Formula  Space group  System  Method  Remark  Result
InGaAsSb  P3m1  Sn substituting for Sb, 25% Sn  PBE  -  density of states within about 0.4 eV of the Fermi level 0.194 states/eV per atom
monoclinic NbSSe  Pm  -  r²SCAN  doubtful  density of states within about 0.4 eV of the Fermi level 0.586 states/eV per atom
trigonal VTaNbC3  P3m1  Mo_{V} center, site fraction 1/4  r2SCAN+rVV10  -  density of states within about 0.4 eV of the Fermi level 0.381 states/eV per atom
MgSc2Ga2  P4/mbm  -  r²SCAN  -  density of states within about 0.4 eV of the Fermi level 0.623 states/eV per atom
orthorhombic TiNiSi2  Pmn21  -  PBE  -  density of states within about 0.4 eV of the Fermi level 0.410 states/eV per atom
monoclinic InGa3Al2As2Sb4  C2  -  r²SCAN  -  density of states within about 0.4 eV of the Fermi level 0.348 states/eV per atom
trigonal Cd3SSe2  P-3m1  P_{S} center, site fraction 1/4  LDA  doubtful: the average over energy may be far from the value at the Fermi level itself, and can even change the other way  density of states within about 0.4 eV of the Fermi level 0.325 states/eV per atom
tetragonal Ta4Zn5  I4/mmm  -  PBE  -  density of states within about 0.4 eV of the Fermi level 0.491 states/eV per atom
Mo4S3Te5  Pm  -  LDA  -  density of states within about 0.4 eV of the Fermi level 0.382 states/eV per atom
orthorhombic MoGeSi  Cmcm  W_{Mo} center, dopant: W, 8.33%  PBEsol  -  density of states within about 0.4 eV of the Fermi level 0.195 states/eV per atom
CoCdAs  P4/nmm  neutral As vacancy, 24-atom cell  optB88-vdW  -  density of states within about 0.4 eV of the Fermi level 0.733 states/eV per atom; spin polarisation near the Fermi level -1.26 %; net spin moment of the cell 4.015 μB; largest spin moment on one atom 0.572 μB
hexagonal Ti3Se4  P63/m  neutral V_{Ti} center, supercell size: 28 atoms  GFN1-xTB (tight binding)  doubtful: it relaxed to a cell whose proportions differ from the given one's by over 8%  density of states within about 0.4 eV of the Fermi level 2.012 states/eV per atom
hexagonal Cu6PtNi  P-6m2  -  PBEsol  -  density of states within about 0.4 eV of the Fermi level 0.583 states/eV per atom
monoclinic ZrTiPd2Si4  Pm  -  r²SCAN  -  density of states within about 0.4 eV of the Fermi level 0.401 states/eV per atom
trigonal Nb2O3Se  P3m1  Ta_{Nb} center (3-fold site), (0001) biaxial strain ε∥ = -3% (ordered-cell indexing), 25% Ta  PBE+D3(BJ)  doubtful  density of states within about 0.4 eV of the Fermi level 0.768 states/eV per atom
ZnAg5Sb2  C2  far pair  PBEsol  -  density of states within about 0.4 eV of the Fermi level 0.296 states/eV per atom